Within LDA, Cl1 N1 V1 in Cmmm (2 GPa) is found to have a density of states within about 0.2 eV of the Fermi energy of 0.501 states/eV per atom, a degree of spin polarisation around EF of 47.02 % and a maximum local spin moment of 0.724 μ_B.
Mn1 S1 in P63/mmc was studied in RPBE (remark: doubtful), where its density of states within about 0.2 eV of the Fermi energy equals 0.223 states/eV per atom.
Within PBEsol, Ag1 Au2 Sn1 in P-6m2 is found to have a density of states within about 0.2 eV of the Fermi energy of 0.499 states/eV per atom and an avg. Fermi velocity vF of 8.029 10⁵ m/s.
Within r²SCAN+rVV10, Cd3 Zr1 in Pm-3m is found to have a density of states within about 0.2 eV of the Fermi energy of 0.755 states/eV per atom, an avg. Fermi velocity vF of 4.174 10⁵ m/s, a GH of 35.06 GPa, an E_VRH of 93.18 GPa, a stiffness matrix element C11 of 111.8 GPa and a stiffness matrix element C12 of 80.38 GPa.
Cd1 Se1 Sn1 Te1 in P4/mmm was studied in PBEsol, where its density of states within about 0.2 eV of the Fermi energy equals 0.189 states/eV per atom and its avg. Fermi velocity vF equals 7.289 10⁵ m/s.
Within PBEsol+D3(BJ), Au2 In3 in C2/m is found to have a density of states within about 0.2 eV of the Fermi energy of 0.392 states/eV per atom.
α-SnO was studied in LDA, where its density of states within about 0.2 eV of the Fermi energy equals 0.049 states/eV per atom.
An ultrathin sheet of Mo1 Te4 V1 was studied in r2SCAN, where its density of states within about 0.2 eV of the Fermi energy equals 0.560 states/eV per atom.
Within rev-vdW-DF2, C4 Ge1 Si3 Sn2 in P3m1 (biaxially strained by -2.25% in the (0001) plane) is found to have a density of states within about 0.2 eV of the Fermi energy of 0.145 states/eV per atom and a mean in-plane stress (negative in compression) of -8.677 GPa.
Within r2SCAN, N1 P1 Sr2 Tl2 in Pmmm is found to have a density of states within about 0.2 eV of the Fermi energy of 0.458 states/eV per atom.
Within r2SCAN, N2 Ti1 Zr1 in R-3m is found to have a density of states within about 0.2 eV of the Fermi energy of 0.380 states/eV per atom and an avg. Fermi velocity vF of 6.979 10⁵ m/s.
Within PBE, Al1 Co1 Ni1 in F-43m (biaxially strained by -0.75% in the (001) plane) is found to have a density of states within about 0.2 eV of the Fermi energy of 1.542 states/eV per atom, an avg. Fermi velocity vF of 1.779 10⁵ m/s, a degree of spin polarisation around EF of -66.93 %, a maximum local spin moment of 0.884 μ_B, a total energy per atom referenced to zero strain of 0.718 meV/atom and a mean in-plane stress (negative in compression) of -0.917 GPa.